Simulation summary

r²SCAN run on Sc2Ge2O7 (Fd-3m) finished: elastic stiffness constant C11 = 466 GPa, elastic stiffness constant C12 = 119 GPa, elastic stiffness constant C44 = 117 GPa